First-principles data

formula  method  remark  result
amorphous Hf64Sc28Al8 oxynitride with 22% N  r2SCAN+rVV10  a learned potential made the glass  density 7.757 g/cm³; Young's modulus 154 GPa; mean coordination of the cations 5.85; mean bond length 2.098 Å; formation energy -3.24 eV/atom
amorphous 50.4In2O3–31.6ZnO–18SnO2 (mol%)  r2SCAN+rVV10  a learned potential made the glass  density 6.664 g/cm³; Young's modulus 110 GPa; mean coordination of the cations 5.36; mean bond length 2.122 Å; formation energy -1.73 eV/atom
a-Ge27As23Se44S6  r2SCAN+rVV10  a learned potential made the glass  density 4.301 g/cm³; Young's modulus 21.7 GPa; mean coordination 2.76; mean bond length 2.406 Å; formation energy -0.117 eV/atom
amorphous 56SiO2–23BaO–21GeO2 (mol%)  r2SCAN+rVV10  a learned potential made the glass  density 3.587 g/cm³; Young's modulus 56.7 GPa; mean coordination of the cations 4.83; mean bond length 2.062 Å; formation energy -2.79 eV/atom